First-principles data

MoN2 (P63/mmc), V substituting for Mo, 1 in 8 by SCAN (remark: doubtful: it includes the strain energy of another functional's geometry) -> ΔE_sub -0.51 eV
Si6CGe5 (Pmm2), Sb substituting for Si (site 2 of 4), 1 in 12 by WC (remark: doubtful: it includes the strain energy of another functional's geometry) -> ΔE_sub 0.29 eV
MgO6Sb2 (P42/mnm), Cl at the O position (site 1 of 2), substituted fraction x = 1/24 by SevenNet-0 (machine-learned potential) -> ΔE_sub 3.29 eV
Al6NbTa (C2/m), Hg at the Al position (next to 8 Al, 3 Nb and 1 Ta), substituted fraction x = 1/18 by PBE (remark: doubtful: it includes the strain energy of another functional's geometry) -> ΔE_sub 1.23 eV
Cl3CsLi2 (Cmcm), Zn at the Li position, substituted fraction x = 1/8 by PBEsol -> ΔE_sub 3.57 eV
HfN4Sc3 (Pm-3m), C at the N position (next to 2 Hf and 4 Sc), substituted fraction x = 1/16 by PBE -> ΔE_sub 2.21 eV
Br4Cs2Pd (P4/mmm), S at the Br position, substituted fraction x = 1/16 by PBEsol -> ΔE_sub 2.06 eV
Mo2SSe2Te, Sn at the Mo position (next to 2 Mo, 2 S, 3 Se and 1 Te) in a sheet, substituted fraction x = 1/12 by optB88-vdW (remark: doubtful: it includes the strain energy of another functional's geometry) -> ΔE_sub 1.75 eV